Calculated properties

RhCo2 (space group Immm), (001) surface, 3.8 Å film | DFT (PBEsol) | E_surf: 2.7 J/m2
magnesium tin nitride (MgSnN2) (space group No. 187), S incorporated on the N sublattice (S_N) (next to 3 Mg and 2 Sn), 1-in-16 replacement | revPBE (remark: doubtful: it includes the strain energy of another functional's geometry) | ΔE_sub: -0.7 eV